Calculated properties

At the HSE06+D3(BJ) level, Sb2SSe2 (C2/m) shows a cell volume per atom of 25 Å^3/atom.

At the DFT-LDA level, Mg2AgRbSb2 (P4mm, no. 99) (remark: doubtful: it includes the strain energy of another functional's geometry) shows a ΔE_mix vs. P4/nmm RbMgSb and P4/nmm AgMgSb of 75.74 meV atom⁻¹.

According to GGA-PBEsol, MoCs2OBr5 (I4mm, no. 107) (remark: without LO-TO splitting) has an ω_max(Γ) of 959 cm⁻¹.

At the GGA-PBEsol level, Sc2C (Fd-3m) shows a calculated energy band gap of 0.0 eV.

According to GGA-PBEsol, MgPb2S3 (P-3m1, no. 164) has a calculated lowest direct bandgap of 0.707 eV.

At the r²SCAN level, ordered AlAs0.6Sb0.4 (Imm2, no. 44) (+2% biaxial strain in the (001) plane) (remark: without LO-TO splitting) shows an ω_max(Γ) of 348 cm⁻¹.

According to r²SCAN, MgCu2HfTe4 (I-42m) (remark: doubtful) has an ε_s of 11.

According to WC, NiLaSi2 (R3m, no. 160) has a DOS within ~0.2 eV of E_F of 0.570 states/eV per atom and a mean magnitude of the group velocity on the Fermi surface of 3.510 10⁵ m/s.

At the PET-MAD-S 1.6 (machine-learned potential) level, BiYO3 (R-3, no. 148) (at 2 GPa) shows a cell volume per atom of 15 Å^3/atom.

According to GGA-PBEsol, PbSi4C5 (I-4m2) has a cell volume per atom of 12 Å^3/atom.

At the r²SCAN level, Nb2Ni (I4/mcm) shows a DOS within ~0.4 eV of E_F of 0.995 states/eV per atom and an ω_max(Γ) of the simulation cell of 317.5 cm⁻¹.

According to GGA-PBEsol, MgCo (Pm-3m, no. 221) has a ΔE_f of 0.3 eV per atom.

According to MS-B86bl, Zn3Se2Te (P3m1, no. 156) has a hole eff. mass (directional harmonic avg.) of 0.240 m_e.

According to GGA-PBEsol, TaNb2Mo3Al2 (C2) has a DOS within ~0.2 eV of E_F of 0.921 states/eV per atom, a Voigt–Reuss–Hill shear modulus of 98.50 GPa, a Young's modulus E in the Hill approximation of 255.0 GPa, a Poisson's ratio from the Hill-averaged bulk and shear moduli of 0.294, a longitudinal acoustic velocity (polycrystalline average) of 6.046 km s⁻¹ and a polycrystalline transverse sound velocity of 3.265 km s⁻¹.

At the OFR2 level, CdRh2 (Fd-3m) shows a DOS within ~0.2 eV of E_F of 1.181 states/eV per atom.

According to r²SCAN, GeNbSi2C3Sn (Cm, no. 8) (on the lattice of GePbSi2C3Sn) (remark: without LO-TO splitting) has an ω_max(Γ) of 648 cm⁻¹.

At the PET-MAD-S 1.6 (machine-learned potential) level, Ga3B2NSb4 (R3m, no. 160) shows a cell volume per atom of 21 Å^3/atom.

At the GGA-PBEsol level, SrCAs2 (R-3m) shows a cell volume per atom of 33 Å^3/atom.

According to GGA-PBEsol, PdPtAgGa (I4/mmm) (+2% biaxial strain in the (001) plane, other dimensions held) has a DOS within ~0.2 eV of E_F of 0.291 states/eV per atom, a strain energy E_s of 13.09 meV atom⁻¹ and a direction-averaged in-plane stress σ_ip (positive for tension) of 6.591 GPa.

According to optPBE-vdW, Mg4RbPAs2 (P4/mmm, no. 123) has an elastic tensor component C13 of 9.84 GPa, an elastic tensor component C33 of 44.03 GPa, an elastic tensor component C44 of 8.11 GPa, a Poisson's ratio from the Hill-averaged bulk and shear moduli of 0.250, a longitudinal acoustic velocity (polycrystalline average) of 4.258 km s⁻¹ and a polycrystalline transverse sound velocity of 2.457 km s⁻¹.

According to r²SCAN, ZnNiPtZr (I-4m2, no. 119) (remark: without LO-TO splitting) has an ω_max(Γ) of 205 cm⁻¹.

According to PET-MAD-S 1.6 (machine-learned potential), ZnNaRbF6 (P312, no. 149) (on the lattice of RbNaHgF6) has a lowest zone-center optical phonon frequency (negative if imaginary) of 70.56 cm⁻¹.

According to GGA-PBEsol, In2TaTi3C2 (P3m1, no. 156) has a DOS within ~0.2 eV of E_F of 0.376 states/eV per atom, a Voigt–Reuss–Hill shear modulus of 105.9 GPa, a Young's modulus E in the Hill approximation of 258.0 GPa, an elastic tensor component C11 of 305.0 GPa, an elastic tensor component C12 of 75.60 GPa and an elastic tensor component C13 of 85.90 GPa.

According to HSE, InGa3P3Sb (P3m1) has a calculated lowest direct bandgap of 0.327 eV, a hole eff. mass (directional harmonic avg.) of 0.190 m_e, a Voigt–Reuss–Hill shear modulus of 42.32 GPa, a Young's modulus E in the Hill approximation of 105.9 GPa, an elastic tensor component C11 of 130.2 GPa and an elastic tensor component C12 of 44.25 GPa.